We ran HSE06 on r²SCAN+rVV10 geometries on zinc blende GaN with Be on 8.33% of the cation sites and Zr on 8.33% of the cation sites (stress-free, one quasi-random Ga40Be4Zr4N48 cell) (remark: not checked against measurements) and found that its valence band offset relative to the wurtzite phase (anion-aligned) is -0.12 eV and its conduction band minimum relative to that of the wurtzite phase, anion-aligned is -0.15 eV.